monolayer of AlInTe3 adopting the α-In2Se3 structure, layer sequence Te–In–Te–Al–Te from top to bottom, the polar form is the one with its fourfold metal below, uniform polarization reversal at fixed lattice, at the transition state
functional: r2SCAN+rVV10
remark: not checked against measurements
shortest Al-Te distance (Al with 6 neighbors): 2.72 Å
longest Al-Te distance (Al with 6 neighbors): 3.67 Å
shortest In-Te distance (In with 4 neighbors): 2.74 Å
longest In-Te distance (In with 4 neighbors): 2.85 Å

HfSiO4 [I41/amd], Pt migration by the interstitial mechanism, path: the lowest for long-range travel along one line, charge 0
functional: GGA-PBEsol
remark: not checked against measurements
migration barrier: 0.89 eV
migration volume (positive if pressure raises the barrier): 1.4 Å³
slope of the migration barrier with tensile biaxial strain in the (001) plane: -57 meV/%
slope of the migration barrier with tensile strain under uniaxial stress along [100] (minimum over orientations): -29 meV/%
slope of the migration barrier with tensile strain under uniaxial stress along [100] (maximum over orientations): -25 meV/%

gallium aluminum nitride (GaAl7N8) [Cm], gold on the gallium site (Au_Ga), ordered alloy, chemical potentials referenced to the elemental phases
functional: rev-vdW-DF2 with HSE06 band edges
remark: not checked against measurements
formation energy with Fermi level in mid gap: 5.99 eV
most stable charge with Fermi level in mid gap: -1 e

wurtzite gallium mononitride [P63mc], rhodium on the gallium site (Rh_Ga), charge -1, spin 3/2, about C3v symmetry, nucleus: N with 3 Ga at 1.90 Å and 1 Rh at 2.13 Å, 2.13 Å from the atom with the most spin, mean of 4 alike
functional: r2SCAN on HSE06 geometries
remark: in a test radical the isotropic part was over 25% off the all-electron value
isotropic ¹⁴N hyperfine coupling a: 9.93 MHz
axial ¹⁴N hyperfine coupling b (A∥ = a + 2b): 1.93 MHz

β-Si3N4(0001) slab with 6.0 NH2 and 6.0 NH surface sites per nm², reaction N-SiH2(NH2)* + NH3 → N-SiH(NH2)2* + H2 (co-reactant's ligand exchange; following N-H* + SiH2(NEt2)2 → N-SiH2(NEt2)* + HNEt2 and then N-SiH2(NEt2)* + NH3 → N-SiH2(NH2)* + HNEt2; the grafted Si is bonded to one NH of the surface), simulation box cross-sectional area: 1.50 nm2
functional: rev-vdW-DF2//r2SCAN+rVV10
remark: r2SCAN+rVV10 missed its lab check on barriers
activation barrier (from the adsorbed state): 1.41 eV
transition-state energy (relative to the separated reactants): 1.03 eV
reverse barrier (from the adsorbed products): 1.59 eV

diamond cubic elemental silicon [Fd-3m], silicon–bismuth complex (Si_i–Bi_Si), total spin moment of 1 μB in the +2 charge state and 0 μB in the +1 charge state, with a metastable structure in the +2 charge state
functional: DD-r2SCAN
remark: one charge is never the lowest (negative U); the pair isn't bound at some charges
transition level above valence band (+2/+1): 0.38 eV
transition level below conduction band (+2/+1): 0.77 eV

CCC* on Al/Cu-terminated η2-CuAl(001), Miller indices in the b < c < a setting
functional: optB88-vdW//rev-vdW-DF2
remark: the same calculation in rev-vdW-DF2 missed its lab check
formation energy (against CH4(g) and H2(g)): 6.36 eV

interstitial O near the interface of amorphous Al2O3 on bixbyite In2O3(001), 0.0 Å into the amorphous Al2O3 from interface 2, bonded to 1 Al + 1 In + 1 O at charge +2, bonded to 4 In at charge -2
functional: HISS
remark: one site in one model; shallow levels aren't counted; the defect moves or rebonds away from this site; its depth differs with its charge
stable charge with the Fermi level at the VBM of bixbyite In2O3: 2 e
stable charge with the Fermi level at the CBM of bixbyite In2O3: -2 e

loss of one H atom from adsorbed CH3CHCHC to the Al/Ru-terminated RuAl(110) surface, leaving CH3CCHC* and H*
functional: r2SCAN+rVV10//rev-vdW-DF2
remark: not checked against measurements; the slab's lower magnetic state isn't used
reaction energy (each species adsorbed separately): -0.11 eV

clean Ge(001)-2×1, band of the scissor of PH2 bonded to Ge (one mode per cell) at the reacting site after the step PH3(g) → PH2* + H* (at the two atoms of one dimer (bare Ge and bare Ge)), 2.6 nm² cell
functional: r2SCAN+rVV10
remark: the product may have lower forms
harmonic wavenumber: 1082 cm-1
harmonic wavenumber with D in place of H: 777 cm-1

amorphous Ga-Zn oxide (Ga:Zn = 2:1), O atom (bonded to 3 Ga and 1 Zn; 3.74 Å from the defect) at an O vacancy holding two H (charge 0; as two H on metals; the missing O was bonded to 2 Ga and 1 Zn; nearest metals Ga at 1.7 Å, Ga at 1.9 Å, Zn at 2.0 Å, Zn at 3.0 Å and Ga at 3.1 Å)
functional: LAK on r2SCAN geometries
remark: such values missed their lab check; a learned potential made the glass
quadrupole coupling C_Q of ¹⁷O: 1.94 MHz

•N≡Ga2Al dangling bond with an added F, near the interface of SiO2 on polar-face Al0.25Ga0.75N, depth 1.1 Å in the Al0.25Ga0.75N, N-polar (000-1) face against SiO2, interface 2
functional: TASK
remark: one site in one model; a lower structure may be missing; the passivant doesn't stay bonded at the defect; the defect moves or rebonds away from this site; the same calculation in HSE06 missed its lab check
transition level above valence band of Al0.25Ga0.75N (0/-1): 1.28 eV
transition level above valence band of Al0.25Ga0.75N (-1/-2): 1.98 eV

a shorted capacitor of polar (Pca21) HfO2 (001) between Mo(110) electrodes, 10 cation planes thick, bcc Mo strained to fit the film, abrupt single-domain model, polarization counted from cubic fluorite
functional: RPBE on r2SCAN+rVV10 geometries
remark: the same calculation in r2SCAN+rVV10 missed its lab check; includes any change in the interface's bonding
change in the electron barrier on polarization switching (pointing away from the electrode minus toward it): -0.42 eV

rutile TiO2 [P42/mnm], Tc on Ti's site, charge +1, spin 1, about C2 symmetry, nucleus: Ti with 6 O at 1.91 to 2.07 Å, 3.63 Å from the atom with the most spin, mean of 2 alike
functional: HSE
net spin on the atom (in its Voronoi cell): 0.011 electrons
net s spin on the atom (in its PAW sphere): 0.001 electrons
net p spin on the atom (in its PAW sphere): 0.001 electrons
net d spin on the atom (in its PAW sphere): 0.010 electrons

SiH3Cl* → SiH3* + Cl* step on Ni/Si-terminated NiSi(111) carrying 0.6 preadsorbed 1,4-diisopropyl-1,4-diazabutadiene (iPr-dad) ligands per nm², 1.54 nm² cell, iPr-dad: 1,4-diisopropyl-1,4-diazabutadiene
functional: r2SCAN+rVV10//rev-vdW-DF2
remark: the same calculation in rev-vdW-DF2 missed its lab check on clean surfaces' barriers; an adsorbed state may be short-lived; the saddle is mainly another motion than the bond's breaking; further bonds break past the saddle
activation barrier from the adsorbed reactant: 0.11 eV

one Cl atom on free-standing monolayer h-BN with a four-atom hole (one B and its three neighbours)
functional: rev-vdW-DF2 on r2SCAN+rVV10 geometries
remark: r2SCAN+rVV10 missed the one such barrier measured; bonds of the sheet break open; only between two bound sites, not for getting free; leaving the opening costs more; partly strain, at r2SCAN+rVV10's lattice constant
barrier to pass through the sheet from where it lands: 0.83 eV